With GGA-PBEsol, we obtain for a (112̄0)-oriented surface of NiAs-type chromium antimonide (5.9 Å thick film) a specific surface energy of 1.3 J/m². With GGA-PBE, we obtain for a (0 0 1)-oriented surface of orthorhombic nickel monosilicide in Pnma, no. 62 (11.2 Å thick film) a specific surface energy of 1.8 J/m².